Calculated properties

- CsGaH4 (cesium gallium hydride) (Pnma, #62), neutral interstitial cesium, 48-atom cell, from the pure elements: DFT-LDA (remark: doubtful) defect formation energy 1.3 eV
- MgB4 (Pnma), Ag substituting for Mg, 1 in 8: HSE computed widest band gap in the vicinity of the Fermi level 0.430 eV, computed occupied-unoccupied gap 0.000 eV
- PdGaO2 (palladium gallium oxide) (R-3m, #166), (11-20) facet, 13.2 Å film: r²SCAN work function Φ 4.7 eV
- Ti5Te4 (I4/m), (110) surface, 14.3 Å film: r²SCAN mean nearest-neighbor separation 2.749 Å, z_max − z_min of the slab's atomic positions 12.05 Å, closest atom–atom distance 2.703 Å
- Rh-Co-Ni compound RhCo2Ni (I4/mmm, #139), (100) facet, 7.1 Å film: r²SCAN electronic DOS in a window of about ±0.2 eV centered on the Fermi energy 0.887 states/eV per atom, spin polarization near the Fermi level -66.49 %, maximum local spin moment 2.168 μ_B
- Rb2VF4 (rubidium vanadium fluoride) (I4/mmm, #139), neutral vacancy on the fluorine sublattice (next to 1 V), 28-atom cell, from the pure elements: GGA-PBEsol defect formation energy 5.9 eV
- BaCuSe2 (P4/nmm), (100) surface, 9.1 Å film: GGA-PBEsol work function Φ 4.6 eV
- Zr-Hf-Ta-Co compound ZrHf2Ta2Co (I-4m2, #119): r²SCAN (remark: doubtful) E_form 0.0 eV per atom